Simulation summary

Compound  Space group  Theory  Result
AgMgPO4  I-4  r2SCAN  rms displacement along one axis at 298 K (Ag) 0.133 Å; rms displacement along one axis at 298 K (Mg) 0.098 Å; rms displacement along one axis at 298 K (P) 0.090 Å; rms displacement along one axis at 298 K (O) 0.119 Å
film of HfGe2 on AlGaN2(000-1)  -  r2SCAN  interface energy 0.70 J/m²